Simulation summary

We ran r2SCAN on the (110) surface plane of Al2IrRh [P4/mmm] (10.5 Å film) and found that its DOS near EF (about ±0.2 eV) is 0.348 states/eV per atom.
We ran PET-OMat-S (machine-learned potential) on a neutral Vac_Mg center (site 1 of 2) in MgS (magnesium monosulfide) [P6_3mc] (32-atom cell, S-rich) and found that its formation energy is 2.78 eV.